{"formula": "Hf3 O8 Pb1", "sg": "Immm", "xc": "G0W0 from r²SCAN (with r²SCAN's spin-orbit coupling added)", "calculated direct bandgap Eg,dir (G0W0 with SOC) [eV]": 3.46, "calculated minimum direct gap minus fundamental gap from G0W0 with spin-orbit coupling [eV]": 0.00}
{"formula": "ordered Mg₀.₅Zn₀.₅O", "sg": "P3m1", "xc": "G0W0 from r²SCAN (with r²SCAN's spin-orbit coupling added)", "calculated direct bandgap Eg,dir (G0W0 with SOC) [eV]": 4.03, "calculated minimum direct gap minus fundamental gap from G0W0 with spin-orbit coupling [eV]": 0.00}
{"formula": "zinc-blende SiC", "xc": "G0W0 from r²SCAN", "calculated direct bandgap Eg,dir (G0W0 with SOC) [eV]": 6.02, "calculated minimum direct gap minus fundamental gap from G0W0 with spin-orbit coupling [eV]": 3.45}
{"formula": "chalcopyrite ZnSiAs₂", "xc": "G0W0 from r²SCAN (with r²SCAN's spin-orbit coupling added)", "calculated direct bandgap Eg,dir (G0W0 with SOC) [eV]": 1.85, "calculated minimum direct gap minus fundamental gap from G0W0 with spin-orbit coupling [eV]": 0.00}
{"formula": "O8 Sn1 Zr3", "sg": "P4̄m2", "xc": "G0W0 from r²SCAN (with r²SCAN's spin-orbit coupling added)", "calculated direct bandgap Eg,dir (G0W0 with SOC) [eV]": 5.85, "calculated minimum direct gap minus fundamental gap from G0W0 with spin-orbit coupling [eV]": 0.10}
{"formula": "Ga1 Hg1 In1 Te4", "sg": "P2₁2₁2₁", "xc": "G0W0 from r²SCAN (with r²SCAN's spin-orbit coupling added)", "calculated direct bandgap Eg,dir (G0W0 with SOC) [eV]": 1.12, "calculated minimum direct gap minus fundamental gap from G0W0 with spin-orbit coupling [eV]": 0.00}
{"formula": "Ca2InGa2GeSi2O12F", "sg": "P21/m", "xc": "G0W0 from r²SCAN (with r²SCAN's spin-orbit coupling added)", "calculated direct bandgap Eg,dir (G0W0 with SOC) [eV]": 5.32, "calculated minimum direct gap minus fundamental gap from G0W0 with spin-orbit coupling [eV]": 0.05}
{"formula": "Al1 Bi1 Te2 Zn2", "sg": "P3m1", "xc": "G0W0 from r²SCAN (with r²SCAN's spin-orbit coupling added)", "calculated direct bandgap Eg,dir (G0W0 with SOC) [eV]": 0.83, "calculated minimum direct gap minus fundamental gap from G0W0 with spin-orbit coupling [eV]": 0.00}
{"formula": "cooperite (PtS)", "xc": "G0W0 from r²SCAN (with r²SCAN's spin-orbit coupling added)", "calculated direct bandgap Eg,dir (G0W0 with SOC) [eV]": 1.36, "calculated minimum direct gap minus fundamental gap from G0W0 with spin-orbit coupling [eV]": 0.02}
{"formula": "ZnGa2GeN4", "sg": "Pmn21", "xc": "G0W0 from r²SCAN (with r²SCAN's spin-orbit coupling added)", "calculated direct bandgap Eg,dir (G0W0 with SOC) [eV]": 3.41, "calculated minimum direct gap minus fundamental gap from G0W0 with spin-orbit coupling [eV]": 0.00}
{"formula": "Ba1 O4 Sr2", "sg": "I4/mmm", "xc": "G0W0 from r²SCAN (with r²SCAN's spin-orbit coupling added)", "calculated direct bandgap Eg,dir (G0W0 with SOC) [eV]": 4.24, "calculated minimum direct gap minus fundamental gap from G0W0 with spin-orbit coupling [eV]": 0.00}
{"formula": "In2 N3 Y1", "sg": "Cmc2₁", "xc": "G0W0 from r²SCAN (with r²SCAN's spin-orbit coupling added)", "calculated direct bandgap Eg,dir (G0W0 with SOC) [eV]": 2.26, "calculated minimum direct gap minus fundamental gap from G0W0 with spin-orbit coupling [eV]": 0.03}
{"formula": "Mg3BeTe4", "sg": "P-43m", "xc": "G0W0 from r²SCAN (with r²SCAN's spin-orbit coupling added)", "calculated direct bandgap Eg,dir (G0W0 with SOC) [eV]": 3.80, "calculated minimum direct gap minus fundamental gap from G0W0 with spin-orbit coupling [eV]": 0.02}
{"formula": "tetragonal ZrOS", "sg": "P4/nmm", "xc": "G0W0 from r²SCAN (with r²SCAN's spin-orbit coupling added)", "calculated direct bandgap Eg,dir (G0W0 with SOC) [eV]": 1.80, "calculated minimum direct gap minus fundamental gap from G0W0 with spin-orbit coupling [eV]": 0.00}
{"formula": "ScBr3", "sg": "R-3c", "xc": "G0W0 from r²SCAN (with r²SCAN's spin-orbit coupling added)", "calculated direct bandgap Eg,dir (G0W0 with SOC) [eV]": 4.58, "calculated minimum direct gap minus fundamental gap from G0W0 with spin-orbit coupling [eV]": 0.00}
{"formula": "ScIr(BO3)2", "sg": "R-3", "xc": "G0W0 from r²SCAN (with r²SCAN's spin-orbit coupling added)", "calculated direct bandgap Eg,dir (G0W0 with SOC) [eV]": 4.21, "calculated minimum direct gap minus fundamental gap from G0W0 with spin-orbit coupling [eV]": 0.12}
{"formula": "NbOI2", "sg": "C2", "xc": "G0W0 from r²SCAN (with r²SCAN's spin-orbit coupling added)", "calculated direct bandgap Eg,dir (G0W0 with SOC) [eV]": 1.83, "calculated minimum direct gap minus fundamental gap from G0W0 with spin-orbit coupling [eV]": 0.08}
{"formula": "chalcopyrite MgSiAs₂", "xc": "G0W0 from r²SCAN (with r²SCAN's spin-orbit coupling added)", "calculated direct bandgap Eg,dir (G0W0 with SOC) [eV]": 2.08, "calculated minimum direct gap minus fundamental gap from G0W0 with spin-orbit coupling [eV]": 0.00}
{"formula": "Al2 As4 Hg1 Si3", "sg": "C2", "xc": "G0W0 from r²SCAN (with r²SCAN's spin-orbit coupling added)", "calculated direct bandgap Eg,dir (G0W0 with SOC) [eV]": 2.14, "calculated minimum direct gap minus fundamental gap from G0W0 with spin-orbit coupling [eV]": 0.31}
{"formula": "O6 Ra2 Ti1 Zr1", "sg": "Fm3̄m", "xc": "G0W0 from r²SCAN (with r²SCAN's spin-orbit coupling added)", "calculated direct bandgap Eg,dir (G0W0 with SOC) [eV]": 4.03, "calculated minimum direct gap minus fundamental gap from G0W0 with spin-orbit coupling [eV]": 0.00}
{"formula": "Mg3Al4N6", "sg": "P-3m1", "xc": "G0W0 from r²SCAN", "calculated direct bandgap Eg,dir (G0W0 with SOC) [eV]": 2.23, "calculated minimum direct gap minus fundamental gap from G0W0 with spin-orbit coupling [eV]": 0.00}
{"formula": "Mg3Ga2P4", "sg": "I-42m", "xc": "G0W0 from r²SCAN (with r²SCAN's spin-orbit coupling added)", "calculated direct bandgap Eg,dir (G0W0 with SOC) [eV]": 1.72, "calculated minimum direct gap minus fundamental gap from G0W0 with spin-orbit coupling [eV]": 0.00}
{"formula": "clinopyroxene ZnSiO3", "sg": "C2/c", "xc": "G0W0 from r²SCAN (with r²SCAN's spin-orbit coupling added)", "calculated direct bandgap Eg,dir (G0W0 with SOC) [eV]": 6.86, "calculated minimum direct gap minus fundamental gap from G0W0 with spin-orbit coupling [eV]": 0.23}
{"formula": "ordered Ge₀.₅Si₀.₅O₂", "sg": "I4̄", "xc": "G0W0 from r²SCAN (with r²SCAN's spin-orbit coupling added)", "calculated direct bandgap Eg,dir (G0W0 with SOC) [eV]": 8.69, "calculated minimum direct gap minus fundamental gap from G0W0 with spin-orbit coupling [eV]": 0.05}